Calculations on the breaking of the silicon–silicon bond in Si(SiH3)(SnH3)(OH)-SiH3 (a molecular model of SiGeSn) by the HF2⁻ ion in water (3 further explicit waters, etchant at 1 mol/L, an alternative to the lowest path found, associative path) with PBE0-D3(BJ)/SMD//B3LYP-D4 (remark: this method missed its lab check; rough, as a constrained structure stands in for a saddle) yield a maximum Gibbs energy rise from the reactants or any minimum to a later transition state at 25 °C of 97.5 kJ mol⁻¹.
Calculations on tris(N,N'-diisopropylformamidinato)indium adsorbed on bare Cu(111) (coverage 0.67 per nm², intact) with rev-vdW-DF2 (remark: the same calculation in r2SCAN+rVV10 missed its lab check) yield an E_ads (negative for stable adsorption) of -1.17 eV.